{"compound": "3R-TaSe2", "system": "sheet, 1L nanosheet", "method": "PBEsol", "density of states N(E) averaged over approximately EF ± 0.2 eV [states/eV per atom]": 0.803}